DFT results

HSE06 gives In on Hf's site next to Sc on Hf's site in monoclinic HfO2 (P21/c) (charge -1, spin 1/2, about C1 symmetry, nucleus: O with 2 Hf at 2.02 to 2.09 Å and 1 In at 2.10 Å, 2.67 Å from the atom with the most spin) (remark: a lower, rearranged state exists) a l = 1 component of the spin population in the atom's PAW sphere of 0.026 electrons.
HSE06 gives Ca on Al's site next to Y on Al's site in α-Al2O3 (R-3c) (charge 0, spin 1/2, about C1 symmetry, nucleus: O with 4 Al at 1.85 to 1.99 Å, 2.54 Å from the atom with the most spin) a l = 1 component of the spin population in the atom's PAW sphere of 0.044 electrons.
HSE06 gives a Ca_{Ga}-Cl_{O} pair in β-gallium sesquioxide (charge +1, spin 1/2, on the O site with 3 Ga at a mean 1.91 Å and the Ga site with 6 O at a mean 2.00 Å, about C1 symmetry, nucleus: O with 3 Ga at 1.83 to 1.95 Å, 2.97 Å from the atom with the most spin) a l = 1 component of the spin population in the atom's PAW sphere of 0.023 electrons.
HSE06 predicts that an O_{N}-O_{N} pair in wurtzite aluminium nitride (charge +1, spin 1/2, about Cs symmetry, nucleus: N with 4 Al at 1.88 Å, 3.59 Å from the atom with the most spin) (remark: this charge is never the stable one) has a l = 1 component of the spin population in the atom's PAW sphere of 0.038 electrons.